Formula & Space group & System & Theory & Result \\
\hline
orthorhombic La$_{3}$LuNi$_{4}$Sn$_{2}$ & Amm2 & - & DFT-r2SCAN & Lu–neighbour distance averaged over the 6 closest atoms 2.826 Å \\
zinc-blende GaN & F-43m & Cu substituting for Ga, 1 in 16 & PBEsol+SOC & cell spin magnetic moment 1.994 Bohr magnetons; highest spin moment of any atom 0.651 Bohr magnetons; highest atom-resolved orbital moment m$_{L}$ in absolute value 0.086 Bohr magnetons \\